| crystal | space group | case | method | remark | result |
|---|---|---|---|---|---|
| ZrB2 | P6/mmm | dissolved Ga, rich limits set by the pure elements or spontaneous vacancies, ignoring other compounds | DFT (r2SCAN) | this method missed its lab check; may not be converged with the cell's size; this route is in doubt | Zr-rich equilibrium activation enthalpy of diffusion via V_Zr, with its most stable site as the zero of energy 13.53 eV; equilibrium activation energy Q for diffusion via Zr vacancies in the B-rich limit, measured from its lowest-energy site 6.24 eV |
| copper | No. 225 | atomic P_ads on the (111) face, unreconstructed stepped (332), B-step geometry (close-packed, triangular microfacet), terraces of 11.7 Å, P in an fcc hollow at the step at one per 7.6 Å, bonded Cu: 1 on the terrace, 2 at the step edge | DFT-PBEsol | not checked against measurements; on a coarse k-mesh; may be a saddle | relative energy (lowest-energy step site set to zero) 0.81 eV |
| H3O⁺-assisted cleavage of the Sc–O bond by HF in water for the ScCl2(H2O)-OSc(OH)2(H2O) cluster model of Sc2O3 | - | 3 extra explicit H2O, [etchant] = 1 M (pre-associated), not the lowest path found, metal first coordinates the incoming group | ωB97M-V/SMD//B3LYP-D4 | this method missed its lab check; the metal has fewer neighbors than in many solids, so may react far more easily than its film; the metal may hold too few waters; ωB97M-V's barriers on metals are below measured ones; forms with a further bridge, which can be much lower, were left out | overall free-energy barrier ΔG‡ (25 °C, largest climb from the reactants or any earlier minimum) 57.8 kJ mol⁻¹ |
| amorphous Ga-Zn oxide (Ga:Zn = 5:1) | - | O atom (bonded to 2 Ga; 1.55 Å from the defect) at interstitial H (charge -1; as a hydroxyl; nearest metals Ga at 2.4 Å, Ga at 2.5 Å, Ga at 2.6 Å, Ga at 2.6 Å and Ga at 2.9 Å) | DFT (r2SCAN) | such values missed their lab check; a learned potential made the glass; metals trap two of the electrons; includes a lasting rearrangement of the glass | ¹⁷O quadrupole coupling constant (C_Q) -4.71 MHz; ηQ 0.48 |
| B diffusion in fcc Ir along the Σ3 (111) symmetric tilt grain boundary with tilt axis [1-10] | - | - | RPBE | the same calculation in r2SCAN missed its lab check | energy of B in the substitutional position above its ground-state configuration there 0.55 eV; energy of the B interstitial relative to the lowest-energy B configuration there 0.00 eV |
| thermal ALD of Ni2Al3 on Al-terminated Ni2Al3(10-11) from Ni(EtCp)2, then Al(CH3)3, then H2 | - | doses: 10 Pa for 2 s then 100 Pa for 10 s then 100 Pa for 10 s, with 5 s purges | a mean-field microkinetic model on r²SCAN+rVV10//rev-vdW-DF2 (worse than guessing on published processes) | this model missed its lab check; the model has no sink for the precursor's carbon, so any that stays limits growth; no growth of Ni2Al3; that may be false, as this functional puts deposition too far uphill | net Al GPC at 100 °C 0.00 atoms/nm²; net Ni GPC at 100 °C 0.00 atoms/nm² |
| O_i near the interfaces of HfO2 with a SiO2 interlayer on Si(110) | - | 2.3 Å into the amorphous HfO2 from interface 3, the second interface of SiO2 with HfO2, bonded to 3 Hf + 1 O at charge 0, bonded to 2 Hf at charge -2 | hybrid DFT (HSE06) | one site in one model; shallow levels aren't counted | charge state of lowest formation energy over the whole Si band gap -2 e |
| OH-terminated α-cristobalite SiO2(101) with 4.9 OH nm⁻² as single silanols | - | reaction O-Al(NMe2)2* + NH3 → O-Al(NH2)(NMe2)* + HNMe2 (co-reactant's ligand exchange; following O-H* + Al(NMe2)3 → O-Al(NMe2)2* + HNMe2; the grafted Al is bonded to one O and one OH of the surface), calculated in a cell of 1.63 square nanometers | rev-vdW-DF2//r²SCAN+rVV10 | not checked against measurements; includes a rearrangement of the surface | pre-reaction adsorption energy (negative = energetically favorable) -0.85 eV |
| a free-standing (001) film of 6 cation layers cut from θ (C2/m) Al2O3 | - | indexed on a 11.8 × 2.9 × 5.6 Å cell, at -2% biaxial strain, bare | HSE06 on r²SCAN+rVV10 geometries | not checked against measurements | surface formation energy (mean of both faces, relative to the equally strained crystal) 1.9 J m⁻²; energy relative to the bulk α (corundum, R-3c) phase without strain 403.4 meV per cation |
| CH3C adsorbed on Al/Ru-terminated RuAl(110) | - | 1.01 nm² of surface per periodic cell | rev-vdW-DF2 | - | work function Φ at 8.9 nm⁻² 3.31 eV; mean Bader charge per adsorbate at 8.9 per nm² -0.71 e; work function Φ at 9.9 nm⁻² 3.38 eV; mean Bader charge per adsorbate at 9.9 per nm² -0.78 e |
| pyridine adsorbed on bare Nb(110) | - | coverage 0.81 per nm², intact | r²SCAN+rVV10 | - | slab deformation energy 0.35 eV; deformation energy of the adsorbate 3.53 eV; interaction energy (E_int) of the distorted fragments, adsorbate and surface -7.46 eV; adsorption energy contribution from nonlocal vdW correlation -0.60 eV |
| a-HfO2 (6.7 OH/nm²) | - | Cl atom (bonded to Hf of the surface) of reacted SiMe2Cl2 (split into C2H6ClSi (on O) and Cl (on Hf)), at a coverage of 0.84/nm² | HSE06 ΔSCF on r²SCAN+rVV10 geometries | not checked against measurements; one small patch, and a learned potential made the glass; other products may be lower | core-level Cl 2p3/2 binding-energy shift (relative to Cl bonded to Si in gaseous SiMe2Cl2) -2.96 eV |
| diamond cubic Si | Fd-3m | In on Si's site next to Se on Si's site, in its lowest form at each charge | hybrid DFT (HSE06) | - | lowest eigenvalue of the elastic dipole tensor in charge state 0 (positive for lattice expansion) 5.7 eV; second-largest principal component of the elastic dipole tensor for charge state 0 (positive if the defect expands the lattice) 11.1 eV; maximum eigenvalue of the elastic dipole tensor Pij for q = 0 (positive = expansive) 11.1 eV |
| P21/c HfO2 with 3.12% of the cations replaced by Mg and 6.25% by Nb | - | zero external stress, random alloy modelled by one Hf29Nb2MgO64 SQS | r²SCAN+rVV10 | - | mean Nb charge state from Bader partitioning, positive for electron loss 2.88 e; mean Hf charge state from Bader partitioning, positive for electron loss 2.72 e; mean Mg charge state from Bader partitioning, positive for electron loss 1.78 e; mean O charge state from Bader partitioning, positive for electron loss -1.35 e |
| magnesium oxide | - | Li–B complex (LiMg–BMg), charge -1, spin 1/2, about Cs symmetry, nucleus: B with 3 O at 1.51 to 1.58 Å, 1 Li at 2.50 Å and 2 Mg at 2.51 Å, part of the defect and with the most spin | r²SCAN on HSE06 geometries | in a test radical the isotropic part was over 25% off the all-electron value | a_iso(¹¹B) 668 MHz; ¹¹B anisotropic hyperfine constant b (A∥ = a + 2b) 37.8 MHz |
| aqueous conversion of [Ti(C4H3O5)(OH)3]²⁻ (distorted octahedral, singlet, ligand bound by 1 alcohol O and 2 carboxyl O) to [Ti(C4H3O5)(OH)3(H2O)]²⁻ (octahedral, singlet, ligand bound by 1 alcohol O and 1 carboxyl O) | - | balanced by liquid water; ligand, in any protonation state: L-malate | ωB97M-V/SMD//B3LYP-D4 with no outer waters | not checked against measurements | standard Gibbs energy change (ΔG°, 25 °C) 18.4 kJ mol⁻¹ |
| amorphous InGaO_x (In/Ga = 1/1) | - | O atom (of those within 4 Å) whose 1s level changes most at an O vacancy (charge 0) | LAK with a full core hole on r²SCAN geometries | such values missed their lab check; a learned potential made the glass; some sites may ionize in a larger cell; some sites aren't minima in HSE06; some sites include a lasting rearrangement of the glass | shift of the intensity-weighted mean energy of the oxygen K-edge absorption from the same atom's defect-free value, averaged across 32 sites -0.07 eV; shift in the center of gravity of the O K-edge absorption spectrum relative to the same atom in the defect-free structure, lowest value among 32 sites -0.59 eV; ΔE_centroid (O K-edge XAS, same atom with defect minus without, max over 32 sites) 0.34 eV; site-to-site variation in the centroid shift of the oxygen K-edge absorption spectrum (1σ, 32 sites) 0.22 eV; O K-edge XANES centre-of-gravity shift relative to the defect-free host at the same atom, averaged over the 5 sites coordinated by 3 Ga -0.16 eV; change in centroid energy of an atom's O K-edge absorption on introducing the defect, averaged over the 11 sites with a first coordination shell of 2 In and 1 Ga -0.06 eV |
| WN | Pm-3m | He trapped at a vacancy of W, He next to 4 N | DFT (r2SCAN) | - | ħω_min of the three He normal modes (frozen host) 53 meV; energy quantum of the second-highest of the three localised helium vibrations with the host held fixed 83 meV; highest He vibrational frequency ħω in the rigid-lattice approximation 83 meV |
| interstitial Si near the interface of Si4O5N2 on Si(001) | - | 0.3 Å into the amorphous Si4O5N2 from interface 1, bonded to 1 N + 3 Si at charge +2, bonded to 1 O + 2 Si at charge -2 | DFT (r2SCAN) | one site in one model; one charge is only metastable; includes a wider rearrangement of the stack; the defect moves or rebonds away from this site; not converged with the cell's size; the same calculation in HSE06 missed its lab check | (+2/+1) charge transition level above the Si VBM -0.02 eV; (+2/0) charge transition level above the Si VBM -0.68 eV; (+1/0) charge transition level above the Si VBM -1.34 eV |
| zinc-blende ZnS(110), with one H2S for each top Zn, a third of them split into SH and H | - | band of the S-H stretch of SH bonded to Zn (one mode per cell) at the reacting site before the step S-H* + MoO2Cl2 → S-MoO2Cl* + HCl, 1.2 nm² cell | rev-vdW-DF2 | not checked against measurements | infrared intensity I⊥ (per cell, field perpendicular to the surface plane) 0.1 km/mol |
| 3C-SiC crystal (F-43m) with 1.5×10²¹ lead atoms per cubic centimeter incorporated on 3.12% of its carbon sites | - | periodic charge-neutral doping, pristine r2SCAN lattice constants, SOC not included | HSE06 on r²SCAN geometries | not checked against measurements; the valence band edge is ill-defined | shift of the lowest VBM sublevel (doped − undoped) -0.324 eV; spectral weight of the lowest sublevel of the split valence band edge 75 %; valence band edge shift due to doping (second split component from the bottom) 1.286 eV; spectral weight in the next-to-lowest level arising from valence band edge splitting 20 % |
| T-phase (P42/nmc) Hf0.5Zr0.5O2 (101) film with 6 layers of metal ions and vacuum on both sides | - | indexed on a 3.6 × 3.6 × 5.2 Å cell, Hf and Zr in alternate planes, with 2 H2O taken up on each face, doped with 1 Si for Hf per 45 Å² cell, dopants in the middle layers | r²SCAN+rVV10 | not checked against measurements; sensitive to the arrangement of H; the k-mesh can miss a band edge | ionisation potential at the surface with the higher vacuum level before doping 6.87 eV; ionisation energy at the face with the lower vacuum level before doping 6.65 eV; EA on the side with the higher vacuum level before dopant incorporation 2.51 eV; electron affinity at the face with the lower vacuum level before doping 2.29 eV; calculated Eg (counting any surface states) 4.4 eV |
| CF3COOH adsorbed on bare monoclinic ZrO2(-111) | - | coverage 0.75 per nm², reacted: split into C2O2F3 (on Zr) and H (on O), 1 O-H bond opened | rev-vdW-DF2//r²SCAN+rVV10 | not checked against measurements; other products may be lower | reactive chemisorption energy, gas-phase reference (negative = exothermic) -2.57 eV |
| alpha-beryllium oxide | - | Na_i migration, path: the lowest for long-range travel within one plane, charge +1 | DFT-PBEsol | not checked against measurements | lowest eigenvalue of the saddle-point elastic dipole tensor relative to the orientation-averaged ground state (positive for lattice expansion) -3.3 eV; intermediate principal component of the activation elastic dipole, saddle point minus orientation-averaged ground state (positive if it expands the crystal) -3.3 eV; largest principal value of the saddle-point elastic dipole tensor relative to the orientationally averaged ground-state dipole tensor (positive for lattice expansion) 7.3 eV |